Computed values

Q: What does r2SCAN+rVV10 give for a free-standing (011) slab of polar orthorhombic (Pca21) HfO2 with 6 cation layers (c as the polar axis, 1×2 slab, 1 O²⁻ removed from the negative side and placed on the positive side in each 74 Å² cell) (remark: not checked against measurements)?
A: The surface energy per unit area (mean of both faces) is 1.98 J m⁻², the relative energy with the bulk monoclinic (P21/c) phase set to zero is 810.3 meV per cation, the bulk energy of the parent phase with respect to monoclinic P21/c bulk is 44.8 meV per cation, the E(film with charges on its faces) − E(bare film), per charge pair is -2.285 eV, the difference in vacuum energy level, positively poled face minus negatively poled face is -0.66 eV and the ΔIP vs. bare film (bulk VBM reference, mean of both surfaces) is -0.04 eV.

Task: estimate the one-shot HSE06 on r2SCAN+rVV10 orbitals and geometries result for a vacuum-separated ZrO2 (111) slab containing 5 cation planes and constructed from the cubic structure (space group Fm-3m) (both faces clean, not allowed to lower its symmetry) (remark: not checked against measurements; keeps its phase only while its symmetry is held).
Answer: surface energy per unit area (mean of both faces) 0.97 J m⁻² and relative energy with the bulk monoclinic (P21/c) phase set to zero 444.0 meV per cation

Q: What does HSE06 on r2SCAN+rVV10 geometries give for a freestanding (001)-oriented monoclinic Hf0.5Zr0.5O2 (P21/c) thin film with a thickness of 6 cation layers (interleaved Hf and Zr planes, top and bottom surfaces each with 1 HF adsorbed per 27 Å² cell) (remark: not checked against measurements)?
A: The surface energy per unit area (mean of both faces, relative to the crystal and free HF at 0 K) is 0.14 J m⁻², the energy measured from the monoclinic (P21/c) bulk and a reservoir of free HF at 0 K is 38.2 meV per cation, the bulk energy of the parent phase with respect to monoclinic P21/c bulk is 0.1 meV per cation and the adsorption energy per HF relative to the bare film (negative if favorable) is -2.329 eV.